1. gas-phase BH2(OH2) fragmentation yielding BH2 and H2O: r2SCAN-D4//ωB97X-D3(BJ) (remark: not checked against measurements; the neutral has a lower form) bond cleavage energy at 0 K 0.66 eV
2. the gas-phase dissociation InMe2(OPh) → InMe(OPh) + CH3: ωB97M-V//ωB97X-D3(BJ) (remark: not checked against measurements) bond cleavage energy at 0 K 2.73 eV
3. gas-phase TaO(OH) fragmentation yielding TaO and OH: ωB97M-V//ωB97X-D3(BJ) (remark: not checked against measurements; spin-contaminated) bond cleavage energy at 0 K 4.99 eV
4. the gas-phase dissociation ClO2F → ClO2 + F: B2GP-PLYP-D3(BJ)//ωB97X-D3(BJ) (remark: not checked against measurements) bond cleavage energy at 0 K 2.00 eV